| Crystal | Space group | Case | Method | Remark | Result | measured |
|---|---|---|---|---|---|---|
| W4GeSi7 | Amm2 | neutral silicon vacancy (site 5 of 5), 24-atom simulation cell | DFT (LDA) | - | electronic density of states near the Fermi level (within about 0.4 eV) 0.326 states/eV per atom | - |
| WN | P63/mmc | tin-for-tungsten substitution (site 1 of 2), site fraction 1/16 | r²SCAN+rVV10 | - | electronic density of states near the Fermi level (within about 0.4 eV) 0.340 states/eV per atom | - |
| Pt | Fm-3m | - | RPBE | - | electronic density of states near the Fermi level (within about 0.4 eV) 1.593 states/eV per atom; direction-averaged Drude plasma frequency 8.313 eV; (ρλ)_avg over directions 3.657 10⁻¹⁶ Ω m² | plasma energy 6.6 eV (300 K, infrared Drude fit) |
| Si4CGe3 | Amm2 | Sb substituting for Ge (site 2 of 2), 1 in 12 | TPSS | - | electronic density of states near the Fermi level (within about 0.4 eV) 0.140 states/eV per atom | - |
| Mo2NbZrS8 | P3m1 | iron-for-molybdenum substitution (site 2 of 2), site fraction 1/6 | PBE+D3(BJ) | - | electronic density of states near the Fermi level (within about 0.4 eV) 0.388 states/eV per atom; DOS spin polarization near EF 16.76 %; M_tot per cell 1.701 Bohr magnetons; highest spin magnetic moment among all atomic sites 1.251 Bohr magnetons | - |
| Bi3AlGa2 | P3m1 | thallium-for-aluminum substitution, site fraction 1/4 | DFT (LDA) | - | electronic density of states near the Fermi level (within about 0.4 eV) 0.109 states/eV per atom | - |
| ZrMoN2 | P-6m2 | - | LAK | - | electronic density of states near the Fermi level (within about 0.4 eV) 0.380 states/eV per atom | - |
| Ti8C5 | R-3m | nitrogen-for-carbon substitution (site 3 of 3), site fraction 1/10 | DFT-r2SCAN | - | electronic density of states near the Fermi level (within about 0.4 eV) 0.448 states/eV per atom | - |
| Pt5SbSi | P4/mmm | iridium-for-platinum substitution (11-fold site), 20% Ir doping | DFT (LDA) | - | electronic density of states near the Fermi level (within about 0.4 eV) 0.285 states/eV per atom | - |
| Hf3S2Se2Te2 | - | 2D form | DFT-PBEsol | doubtful | electronic density of states near the Fermi level (within about 0.4 eV) 0.158 states/eV per atom | - |
| Al4TaTi | Amm2 | neutral aluminum vacancy (site 2 of 4), 36-atom simulation cell | DFT-PBE | - | electronic density of states near the Fermi level (within about 0.4 eV) 0.436 states/eV per atom | - |
| WSiC2 | P63mc | Bi substituting for Si, 25% Bi | DFT-PBE | - | electronic density of states near the Fermi level (within about 0.4 eV) 0.332 states/eV per atom | - |
| ReNbSi | P-62m | germanium-for-silicon substitution (6-fold site), 16.7% Ge doping | revPBE | - | electronic density of states near the Fermi level (within about 0.4 eV) 0.612 states/eV per atom | - |
| FePt3 | P4/mmm | neutral nitrogen interstitial defect, 32-atom simulation cell | DFT-PBE | - | electronic density of states near the Fermi level (within about 0.4 eV) 0.936 states/eV per atom; M_tot per cell 0.000 Bohr magnetons; highest spin magnetic moment among all atomic sites 3.326 Bohr magnetons | - |
| NbTaHfC3 | Imm2 | neutral tantalum vacancy, 30-atom simulation cell | DFT-PBEsol | - | electronic density of states near the Fermi level (within about 0.4 eV) 0.260 states/eV per atom | - |
| MoTiC2 | R-3m | neutral carbon vacancy, 28-atom simulation cell | DFT-r2SCAN | - | electronic density of states near the Fermi level (within about 0.4 eV) 0.356 states/eV per atom | - |
| MnFeNi | P3m1 | - | DFT (LDA) | - | electronic density of states near the Fermi level (within about 0.4 eV) 1.381 states/eV per atom | - |
| Al10MnTa | P312 | neutral aluminum vacancy (site 2 of 5), 36-atom simulation cell | DFT-PBE | - | electronic density of states near the Fermi level (within about 0.4 eV) 0.405 states/eV per atom; DOS spin polarization near EF -15.61 %; M_tot per cell 2.068 Bohr magnetons; highest spin magnetic moment among all atomic sites 1.304 Bohr magnetons | - |
| Ba3N | P-31m | - | DFT-PBE | - | electronic density of states near the Fermi level (within about 0.4 eV) 0.861 states/eV per atom | - |
| Ti4Si3Ge | Pmmm | - | DFT-PBEsol | - | electronic density of states near the Fermi level (within about 0.4 eV) 0.621 states/eV per atom | - |
| α-SnO | P4/nmm | copper-for-tin substitution, site fraction 1/16 | r²SCAN+rVV10 | - | electronic density of states near the Fermi level (within about 0.4 eV) 0.083 states/eV per atom; DOS spin polarization near EF -50.31 %; M_tot per cell 0.970 Bohr magnetons; highest spin magnetic moment among all atomic sites 0.619 Bohr magnetons | - |
| V3Zr | Fm-3m | - | DFT-PBEsol | - | electronic density of states near the Fermi level (within about 0.4 eV) 1.806 states/eV per atom | - |
| C11b WSi2 | - | nickel-for-silicon substitution, site fraction 1/18 | rSCAN | - | electronic density of states near the Fermi level (within about 0.4 eV) 0.313 states/eV per atom | - |
| CrMoB8 | P-1 | - | DFT-r2SCAN | - | electronic density of states near the Fermi level (within about 0.4 eV) 0.104 states/eV per atom | - |
| NbAlCSi | R3m | neutral aluminum-on-silicon antisite, 28-atom simulation cell | DFT (LDA) | - | electronic density of states near the Fermi level (within about 0.4 eV) 0.288 states/eV per atom | - |
| Mo2Ta2HfC5 | C2/m | - | DFT-PBE | - | electronic density of states near the Fermi level (within about 0.4 eV) 0.330 states/eV per atom | - |
| Sc3BIn | R-3m | nitrogen-for-boron substitution, site fraction 1/7 | DFT-PBEsol | doubtful | electronic density of states near the Fermi level (within about 0.4 eV) 0.713 states/eV per atom | - |
| Ba3SrPb4 | Cm | - | DFT-PBE | - | electronic density of states near the Fermi level (within about 0.4 eV) 0.501 states/eV per atom; mixing energy relative to BaPb and SrPb in the Cmcm structure 4.625 meV per atom | - |
| Cu2LaSi2 | I4/mmm | arsenic-for-silicon substitution, site fraction 1/10 | revPBE+D3(BJ) | - | electronic density of states near the Fermi level (within about 0.4 eV) 0.227 states/eV per atom | - |
| TiTa3Al2C2 | P3m1 | neutral Ta vacancy (site 2 of 3), 32-atom cell | DFT-r2SCAN | - | electronic density of states near the Fermi level (within about 0.4 eV) 0.333 states/eV per atom | - |
| cubic Laves phase LuAl2 | Fd-3m | neutral Al vacancy, 24-atom cell | DFT-PBEsol | - | electronic density of states near the Fermi level (within about 0.4 eV) 0.601 states/eV per atom | - |
| Co6TiSi3Ge3 | P3m1 | - | DFT (LDA) | - | electronic density of states near the Fermi level (within about 0.4 eV) 0.723 states/eV per atom; highest spin magnetic moment among all atomic sites 0.000 Bohr magnetons | - |